Simulation summary

We ran r²SCAN+rVV10 on orthorhombic CsLuSe2TeZn (Cmcm, no. 63) and found that its number of electrons in occupied 5p states per Cs atom is 6.0, its normalized first moment of the occupied Cs 5p projected density of states about the VBM is -8.52 eV, its number of electrons in occupied 5d states per Lu atom is 1.9, its number of electrons in occupied 4f states per Lu atom is 14, its normalized first moment of the occupied Lu 4f projected density of states about the VBM is -4.72 eV and its number of electrons in occupied 3d states per Zn atom is 10.
We ran r²SCAN on hexagonal IrTaZn (P-62m, no. 189) and found that its bulk modulus K is 234 GPa.
When Cs2Rb3InI6 (C2/m) is calculated with r²SCAN+rVV10, the V/N is 49.9 Å³/atom.
We ran HSE on KCrSn2Cl8 (P-1) and found that its calculated smallest valence-to-conduction band separation at the same k-point is 3.06 eV and its calculated band gap with SOC is 2.97 eV.
We ran r²SCAN+rVV10 on monoclinic Cs2STeZn (P2_1/m, no. 11) and found that its energy above the convex hull is 78 meV per atom, its cohesive energy (E_coh) is 2.87 eV/atom, its crystallographic density Dx is 4.13 g/cm³ and its spin-orbit-corrected formation energy per atom is -1.105 eV/atom.
When hexagonal CoMg6Sn2 (P-62m, no. 189) is calculated with r²SCAN, the calculated band gap is 0.00 eV.
When Ca8AsP3Br4 (R-3m) is calculated with r²SCAN+rVV10, the me* (∥ ab) is 0.50 m0 and the effective electron mass in the c direction is 0.55 m0.
We ran r²SCAN on tetragonal Hf2MgPt9 (P4/mmm, no. 123) and found that its V/N is 15.8 Å³/atom.
When monoclinic C6H4N2O7 (P2_1, no. 4) is calculated with r²SCAN+rVV10, the electron density-of-states effective mass is 12 m0, the Nc at 300 K is 1e+21 cm⁻³, the energy separation between the two lowest conduction bands is 0.00 eV, the hole effective mass is 7.3 m0, the valence-band density-of-states effective mass is 11 m0 and the Nv at 300 K is 9.4e+20 cm⁻³.
We ran r²SCAN on tetragonal AuCa2Ge3Pt4 (P-4m2, no. 115) and found that its g(EF) is 0.51 per eV per atom.
When monoclinic F8Ra2U (C2/m, no. 12) is calculated with r²SCAN+U, the b-axis electron effective mass is 19 m0.
We ran r²SCAN on tetragonal Al5CoTa (P4/mmm, no. 123) and found that its interband ε2 averaged over 800–2500 nm is 24.
When monoclinic Al2CaO4 (P2_1/c, no. 14) is calculated with r²SCAN, the elastic tensor component C11 is 119 GPa, the elastic tensor component C12 is 45.6 GPa, the elastic tensor component C13 is 65.1 GPa, the elastic tensor component C22 is 172 GPa, the elastic tensor component C23 is 61.4 GPa and the elastic tensor component C33 is 202 GPa.
We ran r²SCAN+rVV10 on monoclinic Cl12NaPu5 (C2/m, no. 12) and found that its first-neighbor distance r(Pu–Cl) is 2.88 Å and its first-neighbor distance r(Na–Cl) is 2.91 Å.
When orthorhombic MoSn2Ti3 (Cmmm, no. 65) is calculated with r²SCAN, the V/N is 17.8 Å³/atom.
When tetragonal Fe3Sc2Si5 (P4/mnc, no. 128) is calculated with r²SCAN, the net magnetic moment μ is 0.00 μB/atom.
When CaZrMn4Si4 (P4/mmm) is calculated with r²SCAN, the imaginary dielectric function ε2 (interband only) at 3 eV is 13 and the imaginary dielectric function ε2 (interband only) at 5 eV is 7.9.
When monoclinic IrRh2Te6 (C2/m, no. 12) is calculated with r²SCAN, the imaginary dielectric function ε2 (interband only) at 0.5 eV is 16, the imaginary dielectric function ε2 (interband only) at 0.75 eV is 23, the imaginary dielectric function ε2 (interband only) at 1 eV is 17, the imaginary dielectric function ε2 (interband only) at 1.25 eV is 21, the imaginary dielectric function ε2 (interband only) at 1.5 eV is 20 and the imaginary dielectric function ε2 (interband only) at 2 eV is 24.
We ran r²SCAN on monoclinic Al3Sc5 (C2/m, no. 12) and found that its net magnetic moment μ is 0.04 μB/atom.
When Y2CoNi3Ga4 (P-4m2) is calculated with r²SCAN, the number of electrons in occupied 4s states per Ga atom is 1.2, the mean energy of the filled gallium 4s states measured from the Fermi level is -6.83 eV, the number of electrons in occupied 4p states per Ga atom is 2.4 and the mean energy of the filled gallium 4p states measured from the Fermi level is -2.91 eV.
When tetragonal AgIrMg2 (P4/mmm, no. 123) is calculated with r²SCAN, the absorption cross section per unit volume of a small sphere in water from 400 to 700 nm is 21 μm²/μm³ and the absorption cross section per unit volume of a small sphere in water from 700 to 1350 nm is 4.8 μm²/μm³.
When monoclinic Br2FPZn3 (Pm, no. 6) is calculated with r²SCAN+rVV10 shifted to the HSE06 gap, the n(0) is 2.02, the high-frequency dielectric constant is 4.06, the refractive index at 589 nm is 2.10, the static electronic birefringence is 0.125, the double refraction for 589 nm light is 0.151 and the Abbe number (νd) is 15.
When monoclinic Ca7N9V3 (P2_1/m, no. 11) is calculated with r²SCAN shifted to the HSE06 gap, the refractive index (589 nm, 45° from c) is 2.21, the n (E ∥ b, λ = 589 nm) is 2.73 and the refractive index for 589 nm light polarised at an angle of 43° to the a-axis is 2.72.
We ran r²SCAN on cubic Ga2NTi3 (P4_132, no. 213) and found that its magnitude of the Ga quadrupole coupling constant is 24.4 MHz, its maximum gallium nuclear quadrupole resonance (NQR) frequency is 12.2 MHz, its Vzz(N) is -0.18 ×10²¹ V/m², its N-site field-gradient asymmetry parameter is 0.00, its magnitude of the N quadrupole coupling constant is 0.087 MHz and its maximum nitrogen nuclear quadrupole resonance (NQR) frequency is 0.066 MHz.